Calculated properties

compound; case; theory; remark; computed ΔEg on doping (host-like band edges) [eV]
Sb-doped Zn2SnO4 (P4122), 6.25% Sb_Zn, 1.5×10²¹ cm⁻³; charge-neutral periodic doping, site bonded to 4 oxygen atoms, cell fixed to the undoped r2SCAN lattice, dopant site symmetry 2, no spin-orbit interaction; r2SCAN; the same calculation in HSE06 missed its lab check; 0.638
crystalline GaAlAs2 (P-4m2) with 3.4×10²⁰ cm⁻³ of O impurities at 1.56% As-site occupancy; ordered alloy, periodic array of neutral dopants, at the undoped r2SCAN lattice, site symmetry mm2, no spin-orbit coupling; LAK on r²SCAN geometries; "not checked against measurements; another form is close in energy, and other methods may prefer it; other states lie between the host-like edges"; 0.092